Task: estimate the DFT-PBEsol result for Ta3In (space group P4/mmm) (-2.4% biaxial strain in the (100) plane).
Answer: density of states within about 0.2 eV of the Fermi level 0.600 states/eV per atom, mean Fermi velocity 3.529 10⁵ m/s, energy relative to the unstrained cell 14.39 meV/atom and mean in-plane stress, positive in tension -5.075 GPa

Q: What does r²SCAN+rVV10 give for cubic ScPt₂Pb (space group Fm3̄m) (keeping the ScCo₂Pb lattice)?
A: The density of states within about 0.2 eV of the Fermi level is 0.423 states/eV per atom and the mean Fermi velocity is 7.205 10⁵ m/s.

Q: What does r²SCAN-L give for tetragonal MoIr (space group P4/mmm)?
A: The density of states within about 0.2 eV of the Fermi level is 0.520 states/eV per atom and the mean Fermi velocity is 7.270 10⁵ m/s.

Q: What does DFT (LDA) give for tetragonal VNb (space group P4/nmm)?
A: The density of states within about 0.2 eV of the Fermi level is 1.457 states/eV per atom and the mean Fermi velocity is 3.946 10⁵ m/s.